DFT results

HfTaGaC [P-3m1] was studied in DFT-PBEsol, where its formation energy equals -0.70 eV per atom.
FrCsAgScCl<sub>6</sub> [F-43m] was studied in DFT-PBEsol, where its formation energy equals -1.83 eV per atom.
Within hybrid DFT (HSE06), In<sub>4</sub>NP<sub>2</sub>As [Amm2] (remark: doubtful: it includes the strain energy of another functional's geometry) is found to have a formation energy of -0.08 eV per atom.
Bi<sub>2</sub>SSe<sub>2</sub> [C2/m] was studied in rVV10, where its formation energy equals -0.37 eV per atom.